Simulation summary

With vdW-DF, we obtain for KH2PO3S (Cm) (+3% biaxial strain in the (001) plane, other dimensions held) a theoretical Eg (direct) of 4.334 eV.